Computed values

PBEsol gives the band of the bend of SiH bonded to two Cl and Ge (the higher in wavenumber of 2 such; one mode per cell) at the reacting site after the step SiH2Cl2(g) → SiHCl2* + H* (at the two atoms of one dimer (bare Ge and bare Ge)) on clean Si(001)-2×1 (2.4 nm² cell) (remark: the product may have lower forms) a wave number (harmonic) of 736 cm⁻¹.
HSE06 ΔSCF gives a Si atom (bonded to 4 O at 1.57 to 1.66 Å; bonded to the added O; 3.2 Å into the amorphous SiO2 from the interface) at a Si dangling bond (backed by three O) with added O (charge -1; 3.0 Å into the amorphous SiO2 from the interface) in a stack of Si(001)–SiO2 interface (remark: atoms' shifts narrowly missed their lab check; one small model of the interface; a bond of the stack has broken; the frozen core made Si's shifts 12% too large in test molecules) a XPS binding-energy shift of Si 2p from the same atom's defect-free value of -0.81 eV.
HSE06 on r2SCAN geometries gives an O atom (bonded to 1 Ga and 3 Zn; 3.74 Å from the defect) at interstitial H (charge +1; as a hydroxyl; nearest metals Zn at 2.3 Å, Zn at 2.5 Å, Zn at 2.5 Å, In at 2.6 Å and Ga at 2.7 Å) in non-crystalline In–Ga–Zn oxide with [In]:[Ga]:[Zn] = 1:1:4 (remark: such values missed their lab check; a learned potential made the glass) a NQCC C_Q for ¹⁷O of 2.27 MHz.
CCSD(T)//ωB97X-D3(BJ) gives the gas-phase electron-impact dissociative ionization e + AlH2(PH3) → AlH2⁺ + PH3 + 2e (remark: not checked against measurements) a reaction threshold energy from thermochemistry at 0 K of 7.66 eV.
PBEsol ΔSCF on r2SCAN+rVV10 geometries predicts that a surface W atom (bonded to 10 W, and to Cl and Mo of the adsorbate; level with the adsorbate-free surface's top heavy atom; one of 2 alike) beside intact adsorbed MoCl5 on clean (110) surface of tungsten (adsorbate coverage of 0.88 per nm²) (remark: its lab check passed, but had no case like this; may be in another magnetic state; at best metastable, as a reacted form is lower) has a W 4f7/2 core-level binding energy relative to EF (calibrated against one experimental peak) of 31.13 eV and a W 4f7/2 binding energy shift relative to the substrate peak of -0.26 eV.
HSE06 on r2SCAN geometries predicts that amorphous Sc2O3 with one added Cu atom (net charge +1, mean of the cells) (remark: not checked against measurements; a learned potential made the glass) has an Em (10 Å, from lowest-energy site) of 1.47 eV.
ωB97M-V/SMD//B3LYP-D4 with no outer waters predicts that the aqueous [Ag(CH2N5)(H2O)] complex (linear, singlet, ligand bound by 1 ring N; ligand, in any protonation state: 5-aminotetrazolate) has a highest occupied MO energy of -8.691 eV, a LUMO level (possibly a diffuse orbital) of 0.525 eV, a Gibbs energy of solvation in a continuum solvent of -154.9 kJ/mol and a dipole moment μ of 17.38 D.
HSE06 predicts that the H-Mg pair (H_i–Mg_Si) in α-quartz silicon dioxide (spin state with total moment 1 μB for defect charge -2 and 0 μB for defect charge -3) (remark: one charge is never the lowest (negative U); the pair isn't bound at some charges; an unsure charge correction; one vibration describes it poorly; such barriers missed their lab check, and real ones can be far lower) has a classical electron capture barrier at charge -2 from the configuration coordinate diagram of 0.85 eV, a Marcus electron-capture barrier, q = -2 of 0.16 eV and a Marcus activation energy for hole capture by the defect in charge state -3 of 0.79 eV.
LAK on r2SCAN geometries gives a Zn atom (bonded to 4 O; 2.58 Å from the defect) at interstitial H (charge +1; as a hydroxyl; nearest metals Ga at 2.3 Å, Zn at 2.6 Å, In at 2.6 Å, Zn at 3.1 Å and Zn at 3.4 Å) in low-density amorphous InGaZnO4 (5.24 g/cm³) (remark: such values missed their lab check; a learned potential made the glass) a ⁶⁷Zn quadrupolar coupling constant C_Q of 32.1 MHz.
r2SCAN + Boltzmann transport with a constant mean free path gives YNi2Ge2 (I4/mmm) (r²SCAN geometry) (remark: this method missed its lab check; the bands' parts of the mean Hall coefficient nearly cancel, so unequal scattering could change even its sign) an ordinary Hall coefficient for B ∥ a and ωcτ ≪ 1 at 295 K (RH < 0 for electrons) of 0.935 ×10⁻¹⁰ m³/C, a weak-field ordinary Hall constant at 295 K for a c-axis field (positive if hole-like) of -1.04 ×10⁻¹⁰ m³/C and a direction-averaged ordinary low-field Hall coefficient RH at 295 K (negative for electrons) of 0.277 ×10⁻¹⁰ m³/C.
rev-vdW-DF2//r2SCAN+rVV10 gives the reaction [C5H7O2]* + HfCl4 → Cl* + [C5H7O2]HfCl3 at a full inhibitor layer of acetylacetone (enol) (bound by Hacac + NH2* → C5H7O2* + NH3; 3.4 per nm²), less one molecule per cell, on amorphous Si3N4 with surface densities of 4.3 NH2 and 4.3 NH per nm² (1.16 nm² surface unit cell) (remark: not checked against measurements; its edge-sharing tetrahedra may be unusually reactive; one patch of a glass that a learned potential made; the slab has a lower form) a reaction energy from the separated reactants to the adsorbed products of -0.26 eV.
r²SCAN gives a hydroxyl's O at interstitial H (charge +1) in amorphous In-Zn oxide (In:Zn = 1:5) (remark: such values missed their lab check; a learned potential made the glass; most sites include a lasting rearrangement of the glass) a mean magnitude of the ¹⁷O quadrupolar coupling constant C_Q over 8 sites of 5.75 MHz, a smallest absolute ¹⁷O NQCC (C_Q) of 8 oxygen sites of 3.23 MHz, a highest absolute value of C_Q(¹⁷O) across 8 sites of 6.87 MHz and a variability (1 SD) in the magnitude of the ¹⁷O QCC (C_Q) across 8 sites of 1.23 MHz.
rev-vdW-DF2//r2SCAN+rVV10 gives the reaction 1/2 H2(g) → H(surface) on NiAl(110) slab, initially bare, with H surface coverage of 8.7 atoms per square nanometre (surface unit cell of 0.92 nm²) (remark: r2SCAN+rVV10 missed its lab check) a mean ΔE_rxn from zero up to this coverage of -0.23 eV and an incremental reaction energy, averaged from 4.3 per nm² up to this coverage of -0.17 eV.
PBE0-D3(BJ)//ωB97X-D3(BJ) gives the gas-phase dissociative ionization e⁻ + Hf(MeCp)(NMe2) → Hf(MeCp)⁺ + NMe2 + 2 e⁻ (remark: not checked against measurements; a ground state's spin is unsure) a reaction threshold energy from thermochemistry at 0 K of 9.56 eV.
ωB97X-D3(BJ) gives the product complex of the gas-phase protolysis Cu(acac)2 + HI → Cu(acac)I + Hacac (doublet; Hacac: acetylacetone (enol), acac: acetylacetonate) an entropy relative to the separated reactants at 298 K and 1 bar of -128.4 J/(mol K), a Hirshfeld charge of the first reactant fragment of 0.26 e and a net unpaired spin population on the atoms from the first reactant of 0.85.
PBEsol on HSE06 geometries predicts that interstitial As (As_i) in zinc-blende gallium(III) arsenide (charge 0, spin 1/2, about Cs symmetry, nucleus: As with 4 Ga at 2.43 to 2.48 Å, 4.63 Å from the atom with the most spin, mean of 2 alike) (remark: the isotropic part lacks core polarization; in a test radical the isotropic part was over 25% off the all-electron value) has a ⁷⁵As isotropic hyperfine coupling constant a_iso of 114 MHz and an axial component T of the As-75 hyperfine tensor (A∥ = a_iso + 2T) of 12.0 MHz.